Computed values

In the lab, Mg2As2O7 (C2/m) shows a density of 4.004 g/cm³ (thortveitite type, X-ray density). When thortveitite-type Mg$_{2}$As$_{2}$O$_{7}$ is calculated with DFT-r2SCAN, the density is 3.97 g cm⁻³, the decomposition energy (negative if stable) is -3 meV/atom and the cohesive energy (E$_{coh}$) is 4.69 eV atom⁻¹.
In experiments on WSe2 (P63/mmc), the cohesive energy is 5.13 eV per atom (heats of formation). In experiments on WSe2 (hexagonal, P63/mmc), the density is 9.2 g/cm³ (298 K). When WSe2 (space group P31m) is calculated with DFT-PBE, the density is 7.55 g cm⁻³, the decomposition energy (negative if stable) is 148 meV/atom and the cohesive energy (E$_{coh}$) is 4.96 eV atom⁻¹.
As measured, Cu6Zn3As4S12 (R3) has a density of 4.38 g/cm³ (hexagonal, calculated from X-ray cell). We ran DFT-r2SCAN on nowackiite (Cu$_{6}$Zn$_{3}$As$_{4}$S$_{12}$) and found that its density is 4.39 g cm⁻³, its decomposition energy (negative if stable) is 34 meV/atom and its cohesive energy (E$_{coh}$) is 3.41 eV atom⁻¹.
When Ag1 Cu1 F6 Ni1 (space group R3, rhombohedral) is calculated with r²SCAN+U, the density is 5.11 g cm⁻³ and the decomposition energy (negative if stable) is 46 meV/atom.
When Cs1 Fe1 O4 Ti1 (space group Pmma, orthorhombic) is calculated with r²SCAN+U, the density is 3.30 g cm⁻³ and the decomposition energy (negative if stable) is 53 meV/atom.
We ran r²SCAN+rVV10 on Br8 Ge2 Sn3 (space group P$\bar{3}$m1, trigonal) and found that its density is 4.47 g cm⁻³, its decomposition energy (negative if stable) is 51 meV/atom and its cohesive energy (E$_{coh}$) is 2.99 eV atom⁻¹.
We ran r²SCAN+U on Ba2CeWO6 (space group R-3) and found that its density is 7.31 g cm⁻³ and its decomposition energy (negative if stable) is 22 meV/atom.
We ran DFT-r2SCAN on Hf1 Li2 O5 V2 (space group C2/c, monoclinic) and found that its density is 6.49 g cm⁻³, its decomposition energy (negative if stable) is 39 meV/atom and its cohesive energy (E$_{coh}$) is 6.01 eV atom⁻¹.